First-principles data

LAK predicts that In4N2PSb (Amm2, #38) has a D(E) averaged from about 0.2 eV below to about 0.2 eV above EF of 0.131 states/eV per atom.